Simulation summary

Task: estimate the r2SCAN+rVV10 result for the ligand transfer O* + TaF5 → O-TaF4* + F*, which hands F to a top Mg atom (originally bonded to 5 O) on MgO(100) at zero adsorbate coverage (surface unit cell of 1.41 nm²) (remark: not checked against measurements; a higher saddle may lie on the way; a lower path may exist; the saddle may be that of another motion).
Answer: activation barrier (from the adsorbed state) 2.83 eV, transition-state energy (relative to the separated reactants) -0.52 eV and reverse barrier 0.12 eV

Task: estimate the HSE06 on r2SCAN geometries result for an O atom (bonded to 2 In and 2 Zn; 3.26 Å from the defect) at interstitial H (charge -1; as a hydroxyl; nearest metals Zn at 2.4 Å, Zn at 2.6 Å, Zn at 2.7 Å, Zn at 2.9 Å and Zn at 3.0 Å) in amorphous In-Zn oxide (In:Zn = 1:5) (remark: such values missed their lab check; a learned potential made the glass; it may ionize in a larger cell; metals trap two of the electrons, and in HSE06 such forms are almost never as stable as charge +1).
Answer: quadrupole coupling C_Q of ¹⁷O 2.57 MHz

Task: estimate the transition-state theory on r2SCAN+rVV10 result for the etch step (*N)3Si(NH2) + HF(g) → (*N)2SiF(NH2) + *NH (HF breaking the Si-N back bond) on amorphous Si3N4 functionalized with NH2 (4.3/nm²) and NH (4.3/nm²) (initial coordination shell of the reacting Si: 4 N at 1.73, 1.73, 1.79 and 1.79 Å, scissile bond 1.79 Å, supercell area 1.16 nm²) (remark: this method missed its lab check on barriers; a higher saddle may lie on the way; its edge-sharing tetrahedra may be unusually reactive; one patch of a glass that a learned potential made; one site of one small amorphous model; the surface is metastable, as it has a lower form).
Answer: log10 of the rate constant of crossing the barrier in s⁻¹ (from the adsorbed state, 25 °C) -3.5, log10 of the rate constant of crossing the barrier in s⁻¹ (from the adsorbed state, 250 °C) 3.1 and log10 of the rate constant of crossing the barrier in s⁻¹ (from the adsorbed state, 600 °C) 6.6

Task: estimate the BEEF-vdW + harmonic transition-state theory on rescaled rev-vdW-DF2 geometries and vibrations result for F diffusion into the Ni/Si-terminated NiSi(111) surface (b < a < c setting, least strongly bound atom of a 10.4 nm⁻² F adlayer (8/cell), the rest staying adsorbed, lowest-energy surface site → lowest-energy site ≤ 2.15 Å deep) (remark: not checked against measurements; metastable, as a structure with a displaced host atom lies lower; the saddle leads to a state with another adatom moved).
Answer: log10 of the rate constant in s⁻¹ (200 °C) -22.6, log10 of the rate constant in s⁻¹ (300 °C) -16.5 and log10 of the rate constant in s⁻¹ (400 °C) -12.1

Q: What does PBEsol ΔSCF on r2SCAN+rVV10 geometries give for an Al atom (bonded to O and 2 C, and to O of the surface) of intact adsorbed AlMe2(OiPr) on hydroxylated monoclinic ZrO2 (-111) facet with 4.5 μ-OH groups per nm² (coverage 0.75 × 10¹⁴ cm⁻²) (remark: its lab check passed, but had no case like this; its calibration, in a metal, may not carry over; a bond of the surface opens)?
A: The core-level Al 2p3/2 binding energy (from the vacuum level of the adsorbate-free surface, calibrated to one measured line) is 77.72 eV.

Q: What does HSE06 on r2SCAN geometries give for an O atom (bonded to 2 Ga; to 3 Ga without the defect; 3.12 Å from the defect) at an O vacancy holding one H (charge +1; as H on metal; the missing O was bonded to 3 Ga; nearest metals Ga at 1.9 Å, Ga at 2.2 Å, Ga at 2.2 Å, Ga at 3.2 Å and Ga at 3.4 Å) in amorphous Ga2O3 (remark: such values missed their lab check; a learned potential made the glass)?
A: The quadrupole coupling C_Q of ¹⁷O is -5.05 MHz.

Q: What does RPBE//r2SCAN+rVV10 give for the reaction O-H* + O-SiH3* → (O)2SiH2* + H2 (later ligand exchange; following O-H* + SiH3(NiPr2) → O-SiH3* + HNiPr2; the grafted Si is bonded to two O of the surface) on monoclinic HfO2(-111) hydroxylated to 2.3 terminal OH/nm² and 2.3 bridging OH/nm² (1.31 nm² surface cell) (remark: not checked against measurements; includes a rearrangement after desorption)?
A: The desorption energy of the gaseous product is -0.52 eV.

Q: What does HISS give for an arsenic dangling bond with two Ga neighbours and one Al neighbour plus an added H atom, near an Al2O3/GaAs(001) (As-terminated) interface (depth 1.0 Å in GaAs from interface 2, between its lower As-terminated (001) face and Al2O3) (remark: one site in one model; shallow levels aren't counted; a lower structure may be missing)?
A: The stable charge with the Fermi level at the VBM of GaAs is 2 e and the stable charge with the Fermi level at the CBM of GaAs is 0.00 e.

Q: What does DD-r2SCAN give for a substitutional Mg impurity at the B site adjacent to a substitutional Be impurity at the B site (Mg(B)–Be(B)) in c-boron nitride (minimum-energy configuration at every charge state) (remark: not checked against measurements)?
A: The relaxation volume (charge 0) is 12.2 Å³, the slope of the formation energy with tensile biaxial strain in the (001) plane (charge 0, minimum over orientations) is -543 meV/%, the slope of the formation energy with tensile biaxial strain in the (001) plane (charge 0, maximum over orientations) is -424 meV/%, the slope of the formation energy with tensile strain under uniaxial stress along [110] (charge 0, minimum over orientations) is -282 meV/% and the slope of the formation energy with tensile strain under uniaxial stress along [110] (charge 0, maximum over orientations) is -173 meV/%.

Task: estimate the ωB97M-V with measured sublimation enthalpies and rev-vdW-DF2's formation energy of the solid result for the reaction Cu(acac)2(g) + 4 [AlH(CH3)2]2(g) → CuAl2(s) + 2 Al(acac)(CH3)2(g) + 4 Al(CH3)3(g) + 4 H2(g) (acac: acetylacetonate) (remark: this method missed its lab check).
Answer: reaction enthalpy at 298 K -3.16 eV

Task: estimate the LAK on r2SCAN geometries result for an O atom (bonded to 2 In and 2 Zn at 1.93 to 2.20 Å) (the lower in coupling of 2 such) in a-InZnO (In:Zn = 1:1) (pristine, quenched model 7) (remark: such values missed their lab check; a learned potential made the glass).
Answer: quadrupole coupling C_Q of ¹⁷O 0.98 MHz

Task: estimate the HSE06 result for the Si vacancy (V_Si) near the Al2O3/4H-SiC(0001) interface (in 4H-SiC, 1.4 Å from C-face Al2O3/4H-SiC(000-1) interface 2, site coordinated by 4 C) (remark: one site in one model; the defect moves or rebonds away from this site).
Answer: net spin moment (charge state +1) 1 μB, shortest distance across the vacancy, C-C (charge state +1) 1.55 Å and largest Hirshfeld spin of one atom, on C (charge state +1) 0.46 μB

Q: What does DD-PBE0 on r2SCAN geometries give for an extra Bi atom in porous organosilicate dielectric (SiCOH) with 2 CH3 : 3 Si (charge -1, Fermi level at the gap centre, ⟨lowest-energy site⟩ averaged over the simulation cells) (remark: not checked against measurements; the glass is a bond-switching model)?
A: The solution energy (against a free Bi atom) is 3.07 eV.

Q: What does PBEsol on HSE06 geometries give for a substitutional Ti impurity at the Al site adjacent to a substitutional Li impurity at the Al site (Ti(Al)–Li(Al)) in AlN (aluminium nitride) (charge 0, spin 1/2, about Cs symmetry, nucleus: N with 4 Al at 1.89 to 1.90 Å, 2.89 Å from the atom with the most spin)?
A: The isotropic ¹⁴N hyperfine coupling a is 2.48 MHz, the axial ¹⁴N hyperfine coupling b (A∥ = a + 2b) is 2.68 MHz, the quadrupole coupling eQVzz/h of ¹⁴N is 0.23 MHz and the net spin on the atom (in its Voronoi cell) is 0.050 electrons.

Task: estimate the r2SCAN ΔSCF result for a Zn atom (neighbours O at 1.91, 1.92, 1.99 and 2.13 Å; nearest metal Zn at 2.77 Å; 3.87 Å from the defect) at an O vacancy (charge +2; the missing O was bonded to 3 Ga; nearest metals Ga at 1.8 Å, Ga at 2.2 Å, Ga at 2.5 Å, Zn at 2.9 Å and Zn at 3.8 Å) in a-GaZnO (Ga:Zn = 1:1) (remark: not checked against measurements; a learned potential made the glass; includes a lasting rearrangement of the glass; without the cell's charged background, about 0.2 eV higher per unit of positive charge).
Answer: core-level Zn 2p binding-energy shift (relative to its element's mean in the defect-free film) 0.31 eV

Task: estimate the r2SCAN+rVV10//rev-vdW-DF2 result for the reaction CHC* → C2* + H* on Si/Ti-terminated Ti5Si3(0001) (remark: the same calculation in rev-vdW-DF2 missed its lab check; run without spin, with rev-vdW-DF2's change with spin added; the program warned about an electronic state).
Answer: activation barrier from the adsorbed reactant 1.36 eV

Task: estimate the harmonic transition-state theory on RPBE//rev-vdW-DF2 result for MoO2Br2* → MoO2Br* + Br* on tetragonal MoSi2(112), Si-terminated, 4.0 N(CH3)2 nm⁻² precoverage (1.24 nm² surface supercell) (remark: the surface itself rearranges; the saddle has no imaginary mode on a rigid slab; may be too fast, as any rise to the separated fragments isn't counted; the reactant is unbound in this method, so this means little).
Answer: log10 of the forward rate constant in s⁻¹ (200 °C) 9.5, log10 of the forward rate constant in s⁻¹ (300 °C) 10.0 and log10 of the forward rate constant in s⁻¹ (400 °C) 10.4

Task: estimate the RPBE on r2SCAN geometries result for Hf substituting for Ti in amorphous Ti47N33O20 (averaged over sites) (remark: not checked against measurements; a learned potential made the glass).
Answer: substitution energy (against bulk Hf and bulk Ti) 0.31 eV

Q: What does r²SCAN give for a Ga atom (bonded to 4 O; 3.83 Å from the defect) at an O vacancy with one H 4.2 Å away (charge -1; as H on metal; the missing O was bonded to 4 Zn; the metals nearest to the vacant site are Zn at 1.5 Å, Zn at 1.7 Å, In at 2.1 Å, Zn at 2.7 Å and Zn at 3.3 Å) in amorphous In-Ga-Zn oxide (In:Ga:Zn = 1:1:4) (remark: not checked against measurements; a learned potential made the glass; it may ionize in a larger cell; metals trap two of the electrons, and in HSE06 such forms are almost never as stable as charge +1; without the cell's charged background, about 0.2 eV higher per unit of positive charge; with the core hole its sign may differ)?
A: The initial-state Ga 1s binding-energy shift (relative to its element's mean in the defect-free film) is -0.06 eV and the initial-state Ga 1s binding-energy shift (relative to the same atom without the defect) is 0.06 eV.

Task: estimate the transition-state theory on HSE06-D3(BJ)//r2SCAN+rVV10 with a CCSD(T) cluster correction result for the etch step (*CH2)SiF(CH3)2 + H2O(g) → *CH3 + SiF(CH3)2(OH)(g) (H2O breaking the last Si-C back bond) on hydroxylated α-cristobalite SiO2(101) (4.9 OH/nm², single silanols) (1.63 nm² supercell) (remark: r2SCAN+rVV10 missed its lab check on barriers).
Answer: log10 of the rate of crossing the barrier in s⁻¹ (from the gas at 1 Torr, per free site, 25 °C) -28.4, log10 of the rate of crossing the barrier in s⁻¹ (from the gas at 1 Torr, per free site, 250 °C) -15.2, log10 of the rate of crossing the barrier in s⁻¹ (from the gas at 1 Torr, per free site, 600 °C) -8.0, log10 of the rate constant of crossing the barrier in s⁻¹ (from the adsorbed state, 25 °C) -27.1, log10 of the rate constant of crossing the barrier in s⁻¹ (from the adsorbed state, 250 °C) -9.9 and log10 of the rate constant of crossing the barrier in s⁻¹ (from the adsorbed state, 600 °C) -0.7

Task: estimate the r²SCAN result for B on Si's site next to Be on Si's site in 4H-SiC (P63mc) (4H polytype, charge -1, on the Si site with 4 C at 1.89 to 1.90 Å).
Answer: Bader charge of C (one atom 1.4 Å from the defect's centre) -1.96 e, Bader charge of C (mean over 2 atoms 2.3 Å from the defect's centre) -2.75 e, Bader charge of C (mean over 2 atoms 2.4 Å from the defect's centre) -2.58 e, Bader charge of Si (one atom 2.5 Å from the defect's centre) 2.71 e, Bader charge of Si (one atom 2.6 Å from the defect's centre) 2.72 e and Bader charge of C (one atom 3.2 Å from the defect's centre) -2.77 e

Q: What does RPBE on r2SCAN geometries give for Zn on Ti's site in amorphous Ti35Al15N50 (mean over sites) (remark: not checked against measurements; a learned potential made the glass; other atoms move most in some hops; only 2 sites gave a value; sites were chosen for an easy hop of the host's atom)?
A: The barrier to hop into a neighbouring Ti vacancy is 0.45 eV.

Q: What does PBEsol give for the band of the bend of OH bonded to two Al (the 3rd highest in wavenumber of 4 such; one mode per cell) at the reacting site after the step O-H* + HfCl4 → O-HfCl3* + HCl on a-Al2O3 surface at a coverage of 7.2 OH/nm² (1.1 nm² supercell) (remark: such values missed their lab check in r2SCAN+rVV10; one small patch, and a learned potential made the glass; other bonds also changed, which the equation doesn't show; the product may have lower forms)?
A: The harmonic wavenumber is 962 cm-1.

Task: estimate the r2SCAN with semicore states result for an O atom (bonded to 1 Ga and 2 Zn at 1.82 to 1.99 Å) in a-GaZnO (Ga:Zn = 1:2) (pristine, quenched model 6) (remark: such values missed their lab check; a learned potential made the glass).
Answer: quadrupole coupling C_Q of ¹⁷O 4.34 MHz